DFT results

La2Mg4RhAg (Amm2) | r2SCAN | ⟨q_Bader⟩(La) 1.13 e | ⟨q_Bader⟩(Mg) 0.94 e | ⟨q_Bader⟩(Rh) -3.36 e | ⟨q_Bader⟩(Ag) -2.64 e
Sc₂CoZn (P4/mmm) | r2SCAN | scandium 3d occupation number per atom 2.1 | occupied Sc 3d band center relative to the Fermi level -1.65 eV | cobalt 3d occupation number per atom 7.9 | occupied Co 3d band center relative to the Fermi level -1.97 eV | zinc 3d occupation number per atom 9.9 | occupied Zn 3d band center relative to the Fermi level -7.17 eV
Ba2P6O17 (P21/c) | r2SCAN with spin–orbit coupling | spin-orbit-induced spin splitting in the valence band 0.00 meV | linear-in-k valence-band spin-splitting parameter 0.00 eV Å | conduction-band spin splitting Δc 0.00 meV | k-linear conduction-band spin-splitting coefficient 0.00 eV Å
TiIr₅ (Cmmm) | r2SCAN | maximum ρλ over the transport axes 12.7 ×10⁻¹⁶ Ω m²
LaRuGe₂Si (I4mm) | r2SCAN | NN Ru–Si separation 2.29 angstrom | NN Ru–Ge separation 2.45 angstrom | NN La–Si separation 3.21 angstrom
Sr₃Al₂P₄ (C2/c) | r2SCAN | C44 31.7 GPa | C55 29.4 GPa | C66 37.5 GPa | C15 -7.5 GPa | C25 0.1 GPa | C35 13.2 GPa
BaCaSn₃ (Cmcm) | r2SCAN | barium 5p occupation number per atom 6.0 | occupied Ba 5p band center relative to the Fermi level -14.03 eV | tin 5s occupation number per atom 1.6 | occupied Sn 5s band center relative to the Fermi level -7.18 eV | tin 5p occupation number per atom 3.2 | occupied Sn 5p band center relative to the Fermi level -2.15 eV
MgIn8Ga2 (Cmmm) | r2SCAN | enthalpy of formation 0.0 eV per atom
La₃Mg₂Ag₄ (C2/m) | r2SCAN | lightness (L*) 84 | CIE a* -2 | CIELAB b* 10 | C* value in CIELAB color space 10
Li4YTaO6 (C2) | HSE06 | computed minimum vertical gap between the valence and conduction bands 5.97 eV | computed Eg^SOC 5.89 eV | computed smallest direct gap including spin–orbit coupling (SOC) 5.96 eV
SrLaRh₅As₂ (P4/mmm) | r2SCAN | lightness (L*) 79 | CIE a* 1 | CIELAB b* 9 | C* value in CIELAB color space 9
Cu5ZnAl2 (I41/amd) | r2SCAN | optical dielectric constant (real part, 633 nm) -4.3 | imaginary part of the dielectric function at 633 nm 2.2
Mg4In3 (I4/mmm) | r2SCAN | optical dielectric constant (real part, 633 nm) -35 | imaginary part of the dielectric function at 633 nm 20
Zr₂Co₃Ru (P6₃/mmc) | r2SCAN | magnitude of CQ(Co) 4.45 MHz | highest pure quadrupole resonance frequency of cobalt 0.877 MHz | Ru-site Vzz -6.13 ×10²¹ V/m² | ηQ(Ru) 0.00 | magnitude of CQ(Ru) 68.2 MHz | highest pure quadrupole resonance frequency of ruthenium 20.5 MHz
Zr2CdIn (Cmmm) | r2SCAN | Zr 4d partial density of states at the Fermi level per eV per Zr atom 1.14 | Cd 4d partial density of states at the Fermi level per eV per Cd atom 0.017 | In 5s partial density of states at the Fermi level per eV per In atom 0.009 | In 5p partial density of states at the Fermi level per eV per In atom 0.21
Ba2Pd (Pnnm) | r2SCAN | optical dielectric constant (real part, 633 nm) -5.8 | imaginary part of the dielectric function at 633 nm 7.8